* Heusler MnFe2Al (Fm-3m): PBEsol (remark: not the ground state) near-Fermi-level density of states (DOS, window half-width ≈ 0.4 eV) 0.900 states/eV per atom, spin polarization near the Fermi level 70.80 %, highest spin moment of any atom 2.175 μB
* cubic Ca₂PtPd(110) slab (Fm3̄m), 9.7 Å slab: r2SCAN average nearest-neighbour interatomic distance 2.902 angstrom, film thickness t from the outermost nuclear positions 7.609 angstrom, minimum interatomic distance 2.869 angstrom